{"formula": "Si0.5Ge0.5(100) with OH on each dimer's Si and H on its Ge, on alternate sides of the row, with adsorbed N2", "case": "molecular adsorption, coverage 0.82 nm⁻²", "xc": "r²SCAN+rVV10", "remark": "one random arrangement of the alloy", "net charge of the adsorbed species by Bader partitioning [e]": 0.00, "vacuum-level change caused by the adsorbate [eV]": 0.04}
{"formula": "bare Si(100) slab with p(2×2) dimer buckling", "case": "surface Si atom (bonded to H and 3 Si; 0.3 Å below the adsorbate-free surface's top heavy atom) beside reacted MeSH (split into CH3S (on Si) and H (on Si)), adsorbate coverage of 0.85 per nm²", "xc": "r²SCAN+rVV10", "remark": "other products may be lower", "Si–H bond length [angstrom]": 1.49, "length of the shortest silicon–silicon bond [angstrom]": 2.36, "length of the longest silicon–silicon bond [angstrom]": 2.40}
{"formula": "the reaction AlHCl2* → AlHCl* + Cl* on Al-terminated Al3Ti(110)", "xc": "harmonic transition-state theory on r²SCAN+rVV10//rev-vdW-DF2", "remark": "the same calculation in rev-vdW-DF2 missed its lab check on barriers", "log10(k1/s⁻¹), forward step, T = 200 °C": 9.0, "log10(k1/s⁻¹), forward step, T = 300 °C": 9.7, "log10(k1/s⁻¹), forward step, T = 400 °C": 10.2, "300 °C reverse rate constant per site at unit coverages, log10(k/s⁻¹)": 12.0, "log10 γ at 300 °C, γ = reaction probability per gas-surface collision": 0.0}
{"formula": "the gas-phase reaction Mo(C2H4)(CO)5 → Mo(CO)5 + C2H4", "xc": "a collision-limit estimate on r²SCAN-D4//PBE0-D3(BJ)", "remark": "not checked against measurements", "common logarithm of an upper bound on the high-pressure-limit rate constant in s⁻¹ at 200 °C": 5.2, "common logarithm of an upper bound on the high-pressure-limit rate constant in s⁻¹ at 300 °C": 7.4, "common logarithm of an upper bound on the high-pressure-limit rate constant in s⁻¹ at 400 °C": 9.0}
{"formula": "single ruthenium adatom at the Ag-substituted A step (square microfacet) of Ru(0001), Ag in every third edge site", "xc": "RPBE", "remark": "the adatom is metastable, as it's lower once it enters or rearranges the surface; the added element's arrangement is assumed", "step-foot site energy referenced to the terrace [eV]": -0.883}
{"formula": "perovskite SrTiO3", "case": "(001) film at 0% biaxial strain, space group Cc, pseudocubic axes a ≤ b, single domain at 0 K and fixed strain", "xc": "PBEsol", "remark": "the same calculation in r2SCAN+rVV10 missed its lab check; functionals disagree on how polar it is; seems to include a switch that may be irreversible; the cell is polar, so this may be a frozen ferroelectric's response; its symmetry isn't settled; r2SCAN+rVV10 missed a lab check of how strain shifts anatase's soft mode; omits the quantum motion that keeps real SrTiO3 non-polar", "induced polarization along the film normal at E = 1 MV/cm (softer bias polarity) [μC/cm²]": 34.81, "stored energy density at an out-of-plane field of 1 MV/cm in the softer direction [J/cm³]": 4.25}
{"formula": "W", "sg": "Im-3m", "case": "in tension along [100], other stresses relaxed", "xc": "PBEsol", "tensile Cauchy stress σ at a strain of 15% [GPa]": 29.9, "tensile Cauchy stress σ at a strain of 16.2% [GPa]": 29.4, "tensile Cauchy stress σ at a strain of 17.5% [GPa]": 28.2}
{"formula": "H2O2* → OOH* + H* on Ir(111)", "xc": "rev-vdW-DF2", "remark": "this method missed its lab check; further bonds break past the saddle", "barrier height from the adsorbed reactant to the transition state [eV]": 0.55, "transition-state energy relative to the gas-phase reactant [eV]": -0.11}
{"formula": "Mo3B2", "sg": "P4/mbm", "case": "(101) top surface, current along [010], single crystal with fully diffuse surfaces", "xc": "r²SCAN + a Boltzmann size-effect model", "remark": "not checked against measurements; its bulk resistivity comes from a calculation that missed its lab check", "resistivity of a 5 nm wide square wire at 295 K [μΩ·cm]": 35.3, "resistivity of a 10 nm wide square wire at 295 K [μΩ·cm]": 26.7, "resistivity of a 20 nm wide square wire at 295 K [μΩ·cm]": 22.6}
{"formula": "amorphous Ga-Zn-O with Ga:Zn = 5:1", "case": "O atom (bonded to 2 Ga and 2 Zn; to 2 Ga and 1 Zn without the defect; 3.70 Å from the defect) at an O vacancy holding one H (charge -1; as H on metal; the missing O was bonded to 2 Ga and 1 Zn; nearest metals Ga at 1.2 Å, Ga at 1.8 Å, Zn at 2.5 Å, Ga at 3.3 Å and Ga at 3.3 Å)", "xc": "HSE06 on r²SCAN geometries", "remark": "such values missed their lab check; a learned potential made the glass; metals trap two of the electrons, and in HSE06 such forms are almost never as stable as charge +1", "C_Q (e²qQ/h) of ¹⁷O [MHz]": -2.46}
{"formula": "TaSi2", "sg": "P6_222, No. 180", "case": "vacancy-assisted silver migration, substitutional on the Si site, paired with V_Si", "xc": "r2SCAN", "remark": "this method missed its lab check", "extrinsic diffusion activation energy (fixed vacancy concentration) [eV]": 0.92}
{"formula": "Si-Ge bond oxidation in SiGe (modeled as a SiHF2-GeH3 cluster) by peracetic acid (PAA) in aqueous solution", "case": "stepwise oxidative pathway, 1 M etchant, 3 added explicit waters", "xc": "ωB97M-V/C-PCM//B3LYP-D4", "remark": "this method missed its lab check", "G(reactant complex) − G(separated reactants) at 25 °C [kJ mol⁻¹]": 26.0, "Gibbs free energy of the first transition state (Si-O bond formation and H transfer) relative to the separated reactants at 25 °C [kJ mol⁻¹]": 35.2, "G(adduct intermediate) − G(separated reactants) at 25 °C [kJ mol⁻¹]": 42.7, "Gibbs free energy of TS2 (Ge–O bond formation, Si–Ge and O–O bond cleavage, H transfer) relative to the separated reactants at 25 °C [kJ mol⁻¹]": 60.7, "ΔGPC relative to isolated reactants (T = 25 °C) [kJ mol⁻¹]": -446.9}
{"formula": "6-atom gold nucleus on the surface of monolayer WS2", "case": "unreacted with the surface", "xc": "RPA@PBEsol//r²SCAN+rVV10", "remark": "the flat form isn't level; not checked against measurements; its convergence wasn't tested", "energy of the heaped or upright form less the flat-lying form [eV]": -0.13}
{"formula": "interstitial C at the coincidence interface of Si-terminated NiSi2(111) with Si-terminated 3C-SiC(111)", "case": "one solute atom per 1.13 nm², matched at 9:13 surface cells, rotated by 13.9°, SiC strained by 2.9% and 2.9%", "xc": "r2SCAN", "remark": "not checked against measurements; an idealized interface, with no sites tried inside the SiC; the conductor would break within itself first", "ΔEFS of an interstitial solute, bulk NiSi2 site to NiSi2 fracture surface (negative if bound) [eV]": -1.52}
{"formula": "adsorbed Mo(HCl)(NH2)Cl2 on β-phase Mo2N(001) with a mixed Mo–N termination", "xc": "rev-vdW-DF2", "remark": "some starts fell apart, so it may be short-lived", "net charge of the adsorbed species by Bader analysis [e]": -0.82, "ΔΦ (after minus before adsorption) at one adsorbate per 1.08 nm² [eV]": -0.39, "harmonic ν_max of the adsorbate [cm-1]": 3410}
{"formula": "[Sr(NH3)(OH)(H2O)5]⁺ in aqueous solution", "case": "spin singlet, pentagonal-bipyramidal coordination", "xc": "ωB97M-V/SMD//B3LYP-D4 with 12 explicit outer waters", "Σq_IAO(outer H2O) [e]": 0.17}
{"formula": "dissociation step Ni(PF3)4(ad) → Ni(PF3)3(ad) + PF3(ad) on Ni/Si-terminated NiSi(111) precovered with 13.0 × 10¹⁴ Si atoms/cm²", "case": "slab cell with a surface area of 1.54 nm²", "xc": "rev-vdW-DF2", "remark": "this method missed its lab check on clean surfaces' barriers; the surface itself rearranges; the search may have missed a lower arrangement of the layer; the clean surface was searched harder than the layer; the clean surface's cell may differ in width; it binds differently on the clean surface", "transition-state destabilization relative to the clean surface, both energies referenced to the gas (positive = less stable) [eV]": -0.20}
{"formula": "α-Al2O3", "sg": "R-3c", "case": "P on O's site, neutral, 1 unpaired electron", "xc": "r2SCAN", "off-centre shift of phosphorus relative to the lattice site [angstrom]": 0.18}
{"formula": "distorted cubic TaN(100) without adsorbates", "case": "O atom (bonded to H and O, and to Ta of the surface) of intact adsorbed H2O2, adsorbate coverage of 0.65 per nm²", "xc": "PBEsol ΔSCF on r²SCAN+rVV10 geometries", "remark": "not checked against measurements; the thin slab distorts; the surface is metastable, as it has a lower form; the slab is probably too thin, so it may be 0.4 eV off; at best metastable, as a reacted form is lower", "O 1s BE shift from O bonded to H and O in H2O2 vapor, with the adsorbate-free surface's WF added [eV]": -3.75}
{"formula": "H-covered silicon (001) surface with 2×1 periodicity, apart from the reaction site, containing one subsurface As atom just under the reaction site", "case": "reaction Cl* + H* → HCl(g) (recombinative desorption) at neighbouring atoms of two dimers in one row (Si-Cl and Si-H), in-plane supercell area 2.36 nm²", "xc": "HSE06-D3(BJ)//r²SCAN+rVV10", "remark": "r2SCAN+rVV10 missed its lab check on barriers", "reverse barrier from the adsorbed products [eV]": 0.16}
{"formula": "β-Si3N4", "sg": "P63/m", "case": "Pt on Si's site, net spin 1 μB at charge +1 and 0 μB at charge 0", "xc": "DD-r²SCAN", "remark": "a lower electronic state was found; such values missed their lab check", "vertical emission energy for recombination of a conduction band electron with the defect in charge state +1 [eV]": 4.95, "vertical excitation energy from the defect level to the CBM, initial charge state 0 [eV]": 6.23, "vertical emission energy for radiative capture of a hole by the defect in charge state 0 [eV]": 0.72, "vertical photoionization energy for hole emission from charge state +1 [eV]": 2.00}
{"formula": "gaseous Si(vinyl)4", "case": "name: tetravinylsilane", "xc": "ωB97X-D3(BJ)", "r(Si-C) (center to ligand) [angstrom]": 1.865, "minimum bond angle θ(C–Si–C) [°]": 109, "maximum bond angle θ(C-Si-C) [°]": 110}
{"formula": "CH3CHCHC* → CH2CHCHC* + H* on Mo(110)", "xc": "r²SCAN+rVV10//rev-vdW-DF2", "remark": "the same calculation in rev-vdW-DF2 missed its lab check", "barrier height from the adsorbed reactant to the transition state [eV]": 0.51}
{"formula": "SiIN(CH3)2 adsorbed on Si-terminated tetragonal WSi2(112)", "xc": "rev-vdW-DF2", "remark": "some starts fell apart, so it may be short-lived", "shortest N-Si distance (adsorbate N, surface Si) [angstrom]": 1.97, "d_min(Si_ads-Si_surf) [angstrom]": 2.30, "shortest Si-W distance (adsorbate Si, surface W) [angstrom]": 2.46, "carbon–nitrogen bond length in the adsorbate [angstrom]": 1.49, "nitrogen–silicon bond length in the adsorbate [angstrom]": 1.88, "silicon–iodine bond length in the adsorbate [angstrom]": 2.51}
{"formula": "non-crystalline Ga2O3", "case": "O atom (bonded to 3 Ga at 1.81 to 1.97 Å), melt-quench model no. 2, without defects", "xc": "r2SCAN", "remark": "such values missed their lab check; a learned potential made the glass", "C_Q (e²qQ/h) of ¹⁷O [MHz]": 5.33, "ηQ": 0.08}
{"formula": "gas-phase ion-pair formation e⁻ + Nb(NtBu)H3 → Nb(NtBu)H2⁺ (rearranged) + H⁻ + e⁻", "xc": "CCSD(T)//ωB97X-D3(BJ)", "remark": "not checked against measurements; some of this molecule's thresholds have a large triples correction; a ground state's spin is unsure", "Eth (thermochemical, 0 K) [eV]": 9.56}
{"formula": "wurtzite GaN with Sr on 12.5% of the cation sites and Ge on 12.5% of the cation sites", "case": "stress-free, one quasi-random Ga36Sr6Ge6N48 cell", "xc": "HSE06", "remark": "not checked against measurements", "open-circuit longitudinal sound velocity along the c axis [km/s]": 7.22}
{"formula": "reaction CaH2(g) → CaH(g) + H(g)", "xc": "CCSD(T)//ωB97X-D3(BJ)", "remark": "not checked against measurements", "0 K bond dissociation energy [eV]": 2.60}
{"formula": "wurtzite ZnO with scandium substituted on 4.17% of cation sites and a compensating cation-vacancy concentration of 2.08% of cation sites", "case": "no applied stress, one quasirandom Zn45Sc2O48 supercell, lowest-energy route found for polarity inversion of 48 f.u., path unconstrained", "xc": "r²SCAN+rVV10", "volume per cation site at the transition state [Å^3]": 24.02, "transition-state c/a ratio": 1.597, "calculated VBM–CBM gap (at the transition state) [eV]": 1.33}
{"formula": "m-HfO2", "case": "defect pair of a fluorine substitutional on oxygen and hydrogen at an interstitial site, O site in a shell of 3 Hf, mean radius 2.08 Å, charge states +2 and +1 with net moments of 0 μB and 1 μB respectively", "xc": "r2SCAN", "remark": "one charge is never the lowest (negative U); the pair isn't bound at some charges; from an extrapolated curve; such barriers missed their lab check, and real ones can be far lower", "height of the crossing point above the initial-state minimum in the configuration coordinate diagram, electron capture at q = +2 [eV]": 0.08, "Marcus-theory energy barrier to electron capture, initial charge +2 [eV]": 0.10}
{"formula": "shcherbinaite (V2O5)", "xc": "optB88-vdW//rev-vdW-DF2", "remark": "not checked against measurements; has imaginary modes", "enthalpy of formation at 298 K from solid V and O2 gas at 1 bar (harmonic approximation) [eV per atom]": -2.464}
{"formula": "amorphous Si2N2O functionalized with NH2 at 1.7/nm², OH at 3.4/nm² and NH at 3.4/nm²", "case": "reaction O-H* + HfCp(NMe2)3 → O-Hf(NMe2)3* + CpH (HfCp(NMe2)3 = (cyclopentadienyl)tris(dimethylamido)hafnium), in-plane cell area 1.18 nm²", "xc": "optB88-vdW//r²SCAN+rVV10", "remark": "not checked against measurements; its edge-sharing tetrahedra may be unusually reactive; one patch of a glass that a learned potential made; the gaseous product is hardly bound there; the slab has a lower form", "ΔEr for forming the adsorbed products from the non-interacting reactants [eV]": -0.80}